Computed values

[r²SCAN] Sn at the Σ3 (112)[1-10] symmetric tilt grain boundary (coherent twin) in bcc W, substituting for W, 8.13 solute atoms per nm²: shortest Sn-Sn distance = 2.74 Å, shortest Sn-W distance = 2.82 Å, Bader charge of the Sn solute = -0.08 e, expansion normal to the boundary, relative to the clean one = 0.20 Å